{"compound": "initially bare Si(100), with buckled dimers (p(2×2)), after adsorbing 6.8 HCl per nm²", "system": "1.18 nm² cell", "method": "r2SCAN+rVV10", "remark": "a rebuilt layer, which a real surface needn't reach; from a provisional projection", "average ICOHP per intact Si–Si back bond before the surface is modified, for a lifted surface Si that goes on to bind 3 added Cl [eV]": -5.84, "mean ICOHP of unbroken backbonds to Si after surface modification (lifted surface Si bound to 3 of the added Cl atoms) [eV]": -5.64}